According to r2SCAN + SOC, monoclinic CdSb₂S₃Br₂ (C2/m) has a hole-band spin splitting of 0.00 meV, a linear spin-splitting coefficient for holes of 0.00 eV Å, a spin-orbit-induced spin splitting in the conduction band of 0.00 meV and a spin-splitting strength α in the conduction band of 0.00 eV Å. According to r²SCAN, BaAu2Si (Pm) has a Re(ε) at 633 nm of 1.6 and an imaginary part of the dielectric constant at a wavelength of 633 nm of 15.